Formula; Symmetry; Functional; Result
VSBr; P21/m; r2SCAN+rVV10; "on-site magnetic moment m_V 1.72 μB; on-site magnetic moment m_S -0.09 μB"
BaAu4Al8Si; P4mm; r²SCAN; "shear modulus 49.2 GPa; Young modulus 126 GPa; Poisson ratio 0.28; density ρ 7.17 g/cm^3; inverse volume compressibility 96.1 GPa; universal elastic anisotropy (A_U) 0.27"
LiSbO2; P21/c; r2SCAN + SOC; "magnitude of the valence-band spin splitting 0.00 meV; k-linear spin-splitting coefficient of the valence band 0.00 eV Å; CB spin splitting 0.00 meV; conduction band spin splitting parameter α_c 0.00 eV Å"
ordered SnTe0.5Se1.5; Pmn21; r2SCAN+rVV10; "ε_2^inter(0.5 eV) 1.0; ε_2^inter(0.75 eV) 1.0; ε_2^inter(1 eV) 1.6; ε_2^inter(1.25 eV) 3.7; ε_2^inter(1.5 eV) 5.8; ε_2^inter(2 eV) 9.9"